Computed values

Formula & Symmetry & Case & Method & Remark & Result & measured \\
\hline
trigonal Ga$_{5}$InP$_{6}$ & P3m1 & - & PBEsol & - & directionally averaged hole effective mass (harmonic mean) 0.276 m_0 & - \\
beta-Mg3As2 & P-3m1 & - & revTPSS & - & directionally averaged hole effective mass (harmonic mean) 0.195 m_0 & - \\
matlockite-type SrFCl & - & +1.5% uniaxial deformation along [100] & LDA & - & directionally averaged hole effective mass (harmonic mean) 1.442 m_0 & - \\
PbAl2ZrO6 & R32 & - & r2SCAN & - & directionally averaged hole effective mass (harmonic mean) 1.315 m_0 & - \\
3C-SiC & F-43m & +1.5% biaxial strain in the (111) plane & PBE & - & directionally averaged hole effective mass (harmonic mean) 0.501 m_0; ΔE vs. the undeformed cell 7.924 meV atom⁻¹; mean in-plane stress σ$_{∥}$ (positive = tensile) 8.084 GPa & unstrained SiC (3C, F-43m): hole mass = 0.45 m_e \\
orthorhombic MoCrO$_{6}$ & Amm2 & (001) in-plane biaxial strain of +2.4% & PBEsol & - & directionally averaged hole effective mass (harmonic mean) 1.534 m_0; ΔE vs. the undeformed cell 8.533 meV atom⁻¹; mean in-plane stress σ$_{∥}$ (positive = tensile) 4.416 GPa & - \\
monoclinic ordered In$_{0.25}$Ga$_{0.75}$Se & Cm & (100) in-plane biaxial strain of -1.6% & optB88-vdW & - & directionally averaged hole effective mass (harmonic mean) 0.252 m_0 & - \\
trigonal PbCdSSe & P3m1 & -0.5% uniaxial deformation along [11$\bar{2}$0] & PBEsol & - & directionally averaged hole effective mass (harmonic mean) 0.484 m_0; ΔE vs. the undeformed cell 0.109 meV atom⁻¹; uniaxial normal stress (compression negative) -0.293 GPa & - \\
trigonal ordered In$_{0.5}$Ga$_{0.25}$Al$_{0.25}$N & P3m1 & - & GLLB-SC & - & directionally averaged hole effective mass (harmonic mean) 0.451 m_0 & - \\
triclinic ordered Hf$_{0.25}$Zr$_{0.75}$S$_{2}$ & P1 & -1.6% uniaxial deformation along [100] & GFN1-xTB (tight binding) & - & directionally averaged hole effective mass (harmonic mean) 0.691 m_0; ΔE vs. the undeformed cell 1.350 meV atom⁻¹; uniaxial normal stress (compression negative) -1.257 GPa & - \\
orthorhombic ordered Sn$_{0.5}$Si$_{0.5}$O$_{2}$ & C222$_{1}$ & - & revPBE+D3(BJ) & - & directionally averaged hole effective mass (harmonic mean) 3.710 m_0 & - \\
orthorhombic Hf$_{2}$Sn$_{3}$O$_{10}$ & Cmmm & - & PBEsol & - & directionally averaged hole effective mass (harmonic mean) 1.801 m_0 & - \\
tetragonal Li$_{2}$SrSnS$_{4}$ & I$\bar{4}$2m & at 1 GPa & PBE+D3 & - & directionally averaged hole effective mass (harmonic mean) 0.772 m_0 & - \\
triclinic ordered ZnSi$_{0.25}$Ge$_{0.75}$N$_{2}$ & P1 & - & r2SCAN & - & directionally averaged hole effective mass (harmonic mean) 1.238 m_0 & - \\
hexagonal CsSr$_{2}$AsCl$_{2}$ & P$\bar{6}$m2 & - & PBEsol & - & directionally averaged hole effective mass (harmonic mean) 0.672 m_0; G$_{Hill}$ 13.12 GPa; aggregate Young's modulus Y (VRH) 33.70 GPa; elastic stiffness coefficient c$_{11}$ 45.31 GPa; elastic stiffness coefficient c$_{12}$ 21.65 GPa & - \\
trigonal SrGeMoO$_{6}$ & P312 & (11$\bar{2}$0) in-plane biaxial strain of -2.25% & PBE & doubtful & directionally averaged hole effective mass (harmonic mean) 2.570 m_0 & - \\